Calculated properties

| Formula | Space group | System | Theory | Remark | Result |
|---|---|---|---|---|---|
| regular Si-Si bond with an added N atom near the Si4O5N2/Si(001) interface | - | depth in a-Si4O5N2 = 0.1 Å, relative to interface 2 | HSE06 hybrid DFT | one site in one model; the defect moves or rebonds away from this site | total spin moment in charge state +1 0.00 μ_B; shortest interatomic distance from the N atom to a bonded neighbour, Si, charge state +1 1.718 angstrom; atomic charge of N in the intrinsic atomic orbital basis, charge state +1 -1.08 e |
| Ge | - | Hg at a substitutional site, at the measured lattice, charge 0, spin 1, about C3v symmetry, nucleus: Ge with 3 Ge at 2.42 to 2.44 Å and 1 Hg at 2.57 Å, 2.57 Å from the atom with the most spin, mean of 3 alike | HSE06 hybrid DFT | the ground state is unsure; probably depends on the cell's size; sensitive to the k-mesh; the isotropic part lacks core polarization | isotropic ⁷³Ge hyperfine constant -11.8 MHz; ⁷³Ge dipolar hyperfine constant T (A∥ = a_iso + 2T) -5.22 MHz |
| wurtzite Al0.75Sc0.25N with Mg on 8.33% of the cation sites and Hf on 8.33% of the cation sites | - | stress-free, one quasi-random Al28Sc12Hf4Mg4N48 cell, lowest unconstrained path found for polarization reversal in 48 formula units | r2SCAN+rVV10 | not checked against measurements | polarization reversal barrier 45.0 meV per formula unit |
| bare Pd(111) surface | - | ordered monolayer of the thiol C6H6S (R-SH → RS* + ½ H2, R = phenyl), areal density 3.81 nm⁻², 2-molecule supercell | optB88-vdW on rev-vdW-DF2 geometries | this kind of calculation missed its lab check; r2SCAN+rVV10's magnetism here may be an artefact; such changes were mostly too negative; noisy by about 0.05 eV | coating-induced work function change -1.60 eV |
| the reaction C6H6* → cyclo[CCHCHCHCHCH]* + H* on Rh(100) | - | - | rev-vdW-DF2 | not checked against measurements | reaction energy relative to isolated adsorbed species, without coadsorbate interactions 0.91 eV |
| sapphire (Al2O3) | - | Y-Zn pair (Y_Al–Zn_Al), charge +2, spin 3/2, about C1 symmetry, nucleus: Y with 8 O at 2.07 to 3.02 Å, part of the defect, 3.04 Å from the atom with the most spin | HSE06 hybrid DFT | the ground state is unsure | spin-up minus spin-down electron count in the atom's Voronoi cell 0.012 electrons; integrated s spin density inside the atomic PAW sphere 0.002 electrons; atomic p spin population ρp (PAW sphere) 0.019 electrons; Nd↑ − Nd↓ in the atom's PAW sphere 0.013 electrons; Nf↑ − Nf↓ in the atom's PAW sphere 0.004 electrons |
| α-quartz SiO2 | P3221 | N on O's site next to interstitial Li, charge -1, spin 1/2, about C1 symmetry, nucleus: Si with 4 O at 1.66 to 1.74 Å, with the most spin | DD-PBE0 on HSE06 geometries | this charge is never the stable one; the isotropic part lacks core polarization | ²⁹Si isotropic hyperfine coupling constant -986 MHz; b(²⁹Si) (A∥ = a + 2b) -40.3 MHz |
| Hf0.75Zr0.25O2:Mg (Pca2₁, 3.12% cation-site substitution, 1.56% of O sites vacant for charge balance) | - | zero stress, one Hf23Zr8MgO63 special quasirandom structure (SQS) | HSE06 hybrid DFT | not checked against measurements | calculated energy gap (counting any defect levels) 5.30 eV |
| bare Nb(110) surface | - | ordered monolayer of the thiol C6H6S (R-SH → RS* + ½ H2, R = phenyl), areal density 4.34 nm⁻², 2-molecule supercell | r2SCAN+rVV10 on rev-vdW-DF2 geometries | not checked against measurements | energy change per molecule on reaction of the gas with the uncoated surface (negative if energy is released) -3.33 eV; bare-surface work function Φ0 4.67 eV |
| GaSb (F-43m) with Tl on 3.12% of the Ga sites (5.5×10²⁰ cm⁻³) | - | periodic array of neutral dopants, at the undoped r2SCAN+rVV10 lattice, no spin-orbit coupling | r2SCAN meta-GGA | not checked against measurements | energy of the L-point electron valley measured from the conduction-band edge, without doping 0.194 eV; doping shift ΔEL − ΔEc of the CB valley at L relative to the band edge -0.003 eV; CBM-referenced energy of the pristine host's conduction valley at 0.81 of the Γ→X path 0.557 eV; doping-induced shift of the conduction band valley at 0.81 of the way from Γ to X relative to the band edge -0.002 eV |
| triclinic Ge4Se3S | P-1, #2 | interstitial Mn atom, chemically ordered alloy | r2SCAN+rVV10 | - | manganese Bader net charge at a total defect charge of +2 1.12 e; manganese Bader net charge at a total defect charge of +1 0.95 e; manganese Bader net charge at a total defect charge of 0 0.88 e |
| 4H-SiC | P63mc, #186 | Si-site Pt, 4H polytype, charge -1, spin 3/2, on the hexagonal site of Si, about C3v symmetry, nucleus: Si with 4 C at 1.84 to 1.90 Å, 3.11 Å from the atom with the most spin, mean of 3 alike | DD-PBE0 on HSE06 geometries | the isotropic part lacks core polarization | ²⁹Si isotropic hyperfine coupling constant -3.84 MHz; b(²⁹Si) (A∥ = a + 2b) -0.46 MHz |
| amorphous In-Ga-Zn oxide (In:Ga:Zn = 4:1:1) | - | 12 Zn atoms, defect-free, quenched sample 7 | HSE06 on r2SCAN geometries | such values missed their lab check; a learned potential made the glass | all-site mean magnitude of C_Q (eQV_zz/h) for ⁶⁷Zn 22.5 MHz; ⁶⁷Zn QCC C_Q (mean magnitude over the 8 atoms with oxygen coordination number 4) 22.0 MHz; ⁶⁷Zn QCC C_Q (mean magnitude over the 3 atoms with oxygen coordination number 5) 15.6 MHz |
| reaction CH2CH(CH2)O* + O* → CH2CH(CH)O* + OH* on the Ir(100) surface | - | - | rev-vdW-DF2 | this method missed its lab check | barrier height from the separately adsorbed reactants 0.97 eV |
| N_O with added H near the a-HfO2/a-InGa3Zn2O8 interface | - | depth in a-InGa3Zn2O8 = 0.6 Å, relative to interface 1 | r2SCAN meta-GGA | one site in one model; includes a wider rearrangement of the stack; not checked against measurements | energy gain on capture of a free H atom (positive if bound), Fermi level at the a-InGa3Zn2O8 conduction band minimum 4.13 eV |
| clean Ge(001) 2×1 | - | reaction NH3(g) → NH2* + H* (dissociative adsorption; NH2 goes to the Ge atom and H to the Sn atom) at neighbouring atoms of two dimers in one row (bare Ge and bare Sn), cell cross-section 2.56 nm² parallel to the surface | rev-vdW-DF2//r2SCAN+rVV10 | r2SCAN+rVV10 missed its lab check on barriers | barrier height referenced to the adsorbed state 1.48 eV; relative energy of the transition state (zero = separated reactants) 0.49 eV; backward reaction barrier 0.59 eV |
| GaAs | - | Ga-Mg pair (Ga_As–Mg_Ga), charge +3, atom: Mg with 3 As at 2.74 Å and 6 Ga at 2.77 to 3.26 Å, part of the defect | r2SCAN meta-GGA | - | ground-state q_Bader(Mg) 1.34 e |
| cubic TaN | Fm-3m, #225 | free-standing [100] nanowire (d = 0.43 nm), modeled as a periodic Ta3N3 cell of 6 atoms | RPBE on rescaled r2SCAN geometries | - | density of states at the Fermi level 0.816 states/(eV atom) |
| gaseous [GaI3]2 | - | name: gallium triiodide dimer | G0W0@ωB97X-D3(BJ)//ωB97X-D3(BJ) | not checked against measurements | binding energy of occupied level 14, counted from the highest, with levels of like energy grouped 21.2 eV; binding energy of occupied level 15, counted from the highest, with levels of like energy grouped 21.4 eV; binding energy of occupied level 16, counted from the highest, with levels of like energy grouped 21.8 eV; binding energy of occupied level 17, counted from the highest, with levels of like energy grouped 22.7 eV; binding energy of occupied level 18, counted from the highest, with levels of like energy grouped 27.5 eV |
| N2H4 on N(CH3)2-precovered Mo(110) (2.7 N(CH3)2/nm²) | - | 1.12 nm² of surface per periodic cell | rev-vdW-DF2 | - | net QTAIM charge on the adsorbate -0.02 e; work-function difference between the surface with and without the adsorbate -0.59 eV; top harmonic vibrational frequency of the adsorbed species 3310 1/cm |
| Si dangling bond backed by Si_2O, with added NH2, in the interface region of HfO2 on a Si(001) substrate | - | bottom interface Si(001)/HfO2, no. 2, 0.6 Å on the Si side | HISS | one site in one model; shallow levels aren't counted; a lower structure may be missing; the passivant also bonds to other atoms; its depth differs with its charge | stable charge q for EV ≤ EF ≤ EC of Si 0.00 e |
| amorphous indium gallium zinc oxide with an atomic ratio of In:Ga:Zn = 3:2:1 | - | O atom (bonded to 1 In, 2 Ga and 1 Zn; 3.38 Å from the defect) at an O vacancy holding one H (charge -1; as H on metal; the missing O was bonded to 2 In, 1 Ga and 1 Zn; nearest metals Ga at 1.6 Å, In at 2.1 Å, In at 2.2 Å, Zn at 2.9 Å and Zn at 3.0 Å) | r2SCAN meta-GGA | not checked against measurements; a learned potential made the glass; it may ionize in a larger cell; metals trap two of the electrons, and in HSE06 such forms are almost never as stable as charge +1; without the cell's charged background, about 0.2 eV higher per unit of positive charge; with the core hole its sign may differ | O 1s XPS binding energy shift (initial-state approximation) referenced to the mean of all O sites in the defect-free film 0.00 eV; initial-state O 1s core-level shift (CLS) from the same atom's binding energy in the pristine structure -0.17 eV |
| P on Si's site near the interface of HfO2/SiO2 on Si(001) | - | 2.1 Å into the silicon from its upper (001) interface with SiO2 (interface 1) | HSE06 hybrid DFT | one site in one model; shallow levels aren't counted; includes a wider rearrangement of the stack | stable charge state at the Si VBM 1 e; stable charge state at the Si CBM 0.00 e |
| individual silver atom adsorbed on the (110) surface of copper under an equibiaxial compressive strain of 3% | - | - | RPBE | not checked against measurements | surface migration energy by the hopping mechanism, easiest direction 0.232 eV; adatom migration barrier for hopping in the second most favourable direction 0.649 eV; adatom–surface atom exchange barrier, Eex 0.293 eV |
| SiH3CH3/TaSi2(10-12) (Si termination, CH3 precoverage 7.9 nm⁻²) | - | 1.53 nm² of surface per periodic cell | RPBE//rev-vdW-DF2 | the same calculation in rev-vdW-DF2 missed its lab check on clean surfaces; the surface itself rearranges; the layer rearranges into a lower form than its reference; an adsorbed state may be short-lived | ΔE_ads (negative for stable adsorption) 0.91 eV |
| Ru | P63/mmc | Ti-S pair (Ti on Ru's site and S on Ru's site), 96-site supercell, 2.60 Å apart, on lattice sites 2.71 Å apart, sharing 2 host neighbours | RPBE on rescaled r2SCAN geometries | the same calculation in r2SCAN missed its lab check on indium's pairs in Cu and Ag | binding energy (positive for attraction) 0.179 eV |
| clean In0.5Ga0.5As(110) | - | Cl atom (bonded to Mo) of intact adsorbed MoO2Cl2, at a coverage of 0.69/nm² | r2SCAN ΔSCF on r2SCAN+rVV10 geometries | not checked against measurements; the alloy is an ordered stand-in | initial-state contribution to the Cl 2p3/2 core-level shift relative to Cl bonded to Mo in gas-phase MoO2Cl2 -0.99 eV |
| initially bare amorphous InGaZnO4, then with 6.0 HCl per nm² added | - | recoil ejection of ZnCl from the surface, outward normal recoil of the whole ZnCl group, 1 Zn-O and 2 Zn-Cl bonds to the surface, Zn 1.76 Å below the highest atom, 1.16 nm² cell at 0 K | r2SCAN molecular dynamics | not checked against measurements; may be off, as the trajectory didn't conserve energy well; a learned potential made the glass; the threshold for a recoil of one of its atoms alone could be quite different | threshold recoil energy for ejection of Zn as ZnCl2 4.61 eV |
| amorphous In-Zn oxide (In:Zn = 1:3) | - | random O atom, defect-free | r2SCAN with half a core hole | such values missed their lab check; a learned potential made the glass | photon energy at which the O K-edge cross-section first reaches 0.25 Mb, averaged over the 22 sites bonded to 1 In and 3 Zn (1 eV broadening, calibrated to the measured ZnO peak) 531.73 eV; O K-edge onset for O bonded to 4 Zn (σ = 0.25 Mb, 1 eV broadening, calibrated to expt. ZnO peak, avg. of 9 sites) 532.04 eV; mean O K-edge centroid energy for 56 sites (528–548 eV window, 1 eV broadening, calibrated against the experimental ZnO peak) 538.65 eV; O K-edge absorption centroid (528–548 eV, 1 eV broadening, calibrated to the measured ZnO peak, minimum over 56 sites) 538.03 eV; highest O K-edge XAS centroid among 56 sites (528–548 eV window, 1 eV broadening, aligned to the experimental peak of ZnO) 539.35 eV; site-to-site scatter of the normalized first moment of the O K-edge absorption spectrum (1σ, 56 sites) 0.28 eV |
| amorphous In-Ga-Zn oxide (In:Ga:Zn = 4:2:3) | - | In atom (with a share of the trapped electrons; neighbours O at 2.18, 2.19, 2.20 and 2.30 Å; nearest metal In at 3.03 Å; 1.41 Å from the defect) at an O vacancy with one H 3.4 Å away (charge -1; as H on metal; the missing O was bonded to 1 In, 1 Ga and 2 Zn; the metals nearest to the vacant site are In at 1.4 Å, In at 2.1 Å, In at 2.1 Å, Zn at 3.0 Å and Ga at 3.4 Å) | r2SCAN meta-GGA | a learned potential made the glass; metals trap two of the electrons, and in HSE06 such forms are almost never as stable as charge +1 | increase in s-electron count within the atomic sphere relative to the same atom without the defect 0.14 |
| amorphous InGaO_x (In/Ga = 1/1) | - | O atom (bonded to 1 In and 2 Ga at 1.83 to 2.20 Å), pristine, quenched model 8 | HSE06 on r2SCAN geometries | such values missed their lab check; a learned potential made the glass | nuclear quadrupole coupling constant C_Q of ¹⁷O 4.93 MHz |
| amorphous HfAl2O5 | - | one Kr atom, at one cell's bottleneck, in a ring of 4 Al, 2 Hf and 6 O atoms, centred 1.54 Å from the nearest atom of the undisturbed glass, closest contact Kr to O 2.54 Å, at the transition state | r2SCAN+rVV10 | a learned potential made the glass; bonds of the glass change; a lower path may be missing | Bader atomic charge Q(Kr) 0.00 e; maximum displacement magnitude among the glass matrix atoms 1.28 angstrom; E_strain (glass) 3.80 eV; residual deformation energy of the host after guest removal 0.55 eV |